{"compound": "Ga2InSe4", "space_group": "P-42m, No. 111", "method": "PET-OMat-S (machine-learned potential)", "volume [Å³/atom]": 29}
{"compound": "C14H30Cl2N4O8", "space_group": "P1, No. 1", "system": "at 1 GPa", "method": "r²SCAN+D3(BJ)", "remark": "doubtful: the cell isn't fully relaxed; without LO-TO splitting", "top optical phonon [cm-1]": 3484}